rev-vdW-DF2//r2SCAN+rVV10 gives the reaction [C5H7O2]* + Ru(cymene)(chd) → [C5H7O2]Ru(cymene)* + chd (Ru(cymene)(chd) = (1,3-cyclohexadiene)(p-cymene)ruthenium) at a full inhibitor layer of acetylacetone (enol) (bound by Hacac → C5H7O2* + ½ H2; 3.4 per nm²) on clean (100) surface of TiN (surface cell area 1.78 nm²) (remark: not checked against measurements; from a constrained structure, not a true saddle) an energy of the transition state with respect to the separated reactants of 4.97 eV.
r2SCAN+rVV10 predicts that the reaction MoO2(acac)2 → C10H13MoO6* + H* (by C-H scission; MoO2(acac)2 = bis(acetylacetonato)dioxomolybdenum) on bare Ru(0001) (1.57 nm² cell) (remark: this method missed its lab check on barriers; a structure isn't fully relaxed) has an energy of the transition state with respect to the separated reactants of -3.76 eV.